{"formula": "Mg₁₁BeB₁₈O₃₉", "sg": "P3m1", "xc": "r2SCAN", "crystallographic density D_x [g/cm3]": 2.95, "energy relative to the most stable decomposition products [meV/atom]": 27, "cohesion energy [eV atom⁻¹]": 6.31}